Computed values

## 4-layer MoS2 with AbA BcB AbA BcB stacking, anions in capital letters, lowest plane first, electric field D/ε0 applied along the stacking axis, positive bottom to top, atoms not allowed to move
HSE06 on r2SCAN+rVV10 geometries results
remark: not checked against measurements
perpendicular electronic 2D polarizability α2D/ε_0 (slope of potential step vs. external field): 20.30 Å

## antiparallel bilayer PtS2 with AbC AcB stacking, anions in capital letters, lowest plane first, electric field D/ε0 applied along the stacking axis, positive bottom to top, atoms not allowed to move
rev-vdW-DF2 results
remark: not checked against measurements
perpendicular electronic 2D polarizability α2D/ε_0 (slope of potential step vs. external field): 9.27 Å

## a 4-layer stack of WSe2 in AbA BcB CaC AbA stacking, sites lettered from the bottom, anions in capitals, in an applied vertical field D/ε0, positive upward, atoms held fixed
r2SCAN+rVV10 results
remark: not checked against measurements
perpendicular electronic 2D polarizability α2D/ε_0 (slope of potential step vs. external field): 22.26 Å

## α-In2Se3-type monolayer of In2Se3 in its polar form, the polar form is taken with its fourfold metal below and sixfold above, in an applied vertical field D/ε0, positive upward, atoms held fixed
HSE06 on r2SCAN+rVV10 geometries results
remark: not checked against measurements
perpendicular electronic 2D polarizability α2D/ε_0 (slope of potential step vs. external field): 8.34 Å

## 4-layer MoSe2 with AbA BcB AbA BcB stacking, anions in capital letters, lowest plane first, electric field D/ε0 applied along the stacking axis, positive bottom to top, atoms not allowed to move
DFT-LDA results
remark: not checked against measurements
perpendicular electronic 2D polarizability α2D/ε_0 (slope of potential step vs. external field): 22.60 Å

## 4-layer stack of BN in Ab Bc Ab Bc stacking, anions in capital letters, lowest plane first, electric field D/ε0 applied along the stacking axis, positive bottom to top, atoms not allowed to move
DFT-LDA results
remark: not checked against measurements
perpendicular electronic 2D polarizability α2D/ε_0 (slope of potential step vs. external field): 8.34 Å

## CuInP2S6-type monolayer of CuInP2S6 in its polar form, the polar form is taken with its dipole pointing up, in an applied vertical field D/ε0, positive upward, atoms held fixed
GGA-PBEsol results
remark: not checked against measurements
perpendicular electronic 2D polarizability α2D/ε_0 (slope of potential step vs. external field): 5.17 Å

## 3R-stacked bilayer WS2 (AbA BcB), anions in capital letters, lowest plane first, electric field D/ε0 applied along the stacking axis, positive bottom to top, atoms not allowed to move
HSE06 on r2SCAN+rVV10 geometries results
remark: not checked against measurements
perpendicular electronic 2D polarizability α2D/ε_0 (slope of potential step vs. external field): 10.07 Å